DFT-HSE06 predicts that PdPtB2 in I-4m2 (at 4.5 GPa) has a theoretical energy gap of 0.00 eV.

evGW0@r2SCAN gives CsScSe2 in R-3m (on the lattice of CsScS2) a theoretical energy gap of 2.55 eV.

DFT-HSE06 predicts that TaWMoP3 in R3 has a theoretical energy gap of 0.00 eV.

r2SCAN+rVV10 gives Cd2 Pb2 S3 Te1 in Pm, No. 6 a theoretical energy gap of 1.16 eV.

DFT-HSE06 gives InGaSe2 in Pmn21 a theoretical energy gap of 1.38 eV.

WC predicts that HgZnSSe in P3m1 (+3% biaxial strain in the (0001) plane, other dimensions held) has a theoretical energy gap of 0.00 eV.

r2SCAN+D3(BJ)+SOC predicts that Zr2Ti3VO2 in Imm2 has a theoretical energy gap of 0.00 eV.

DFT-r2SCAN predicts that C5 Mo1 Si3 Ti1 in P3m1, No. 156 has a theoretical energy gap of 0.00 eV.